First-principles data

BaHgO2 [P6322] was studied in DFT (r2SCAN), where its mean Bader basin volume (Ba) equals 26.0 Å³, its mean Bader basin volume (Hg) equals 25.1 Å³ and its mean Bader basin volume (O) equals 16.3 Å³.

Ca2Pt2Au [Immm] was studied in DFT (r2SCAN), where its mean Bader basin volume (Ca) equals 13.5 Å³, its mean Bader basin volume (Pt) equals 26.9 Å³ and its mean Bader basin volume (Au) equals 26.4 Å³.

C5H5AgN2O2 [P21/c] was studied in r²SCAN+rVV10, where its mean Bader basin volume (Ag) equals 20.1 Å³, its mean Bader basin volume (C) equals 8.2 Å³, its mean Bader basin volume (O) equals 15.2 Å³, its mean Bader basin volume (N) equals 11.9 Å³ and its mean Bader basin volume (H) equals 5.1 Å³.

ZrPd3 [P63/mmc] was studied in DFT (r2SCAN), where its mean Bader basin volume (Zr) equals 12.6 Å³ and its mean Bader basin volume (Pd) equals 17.2 Å³.

ordered NaMg0.5Cd0.5F3 [P21/c] was studied in DFT (r2SCAN), where its mean Bader basin volume (Na) equals 8.3 Å³, its mean Bader basin volume (Mg) equals 4.4 Å³, its mean Bader basin volume (Cd) equals 14.1 Å³ and its mean Bader basin volume (F) equals 14.9 Å³.

Within DFT (r2SCAN), CaCu2GaSi [Imm2] is found to have a mean Bader basin volume (Ca) of 13.3 Å³, a mean Bader basin volume (Cu) of 16.7 Å³, a mean Bader basin volume (Ga) of 17.2 Å³ and a mean Bader basin volume (Si) of 20.2 Å³.

Within DFT (r2SCAN), Cu(SO2)2(PF6)2 [Fdd2] is found to have a mean Bader basin volume (Cu) of 9.3 Å³, a mean Bader basin volume (P) of 2.2 Å³, a mean Bader basin volume (S) of 14.7 Å³, a mean Bader basin volume (O) of 16.8 Å³ and a mean Bader basin volume (F) of 14.0 Å³.

Within r²SCAN+U+rVV10, LiWBr6 [C2/m] is found to have a mean Bader basin volume (Li) of 3.9 Å³, a mean Bader basin volume (W) of 13.2 Å³ and a mean Bader basin volume (Br) of 34.8 Å³.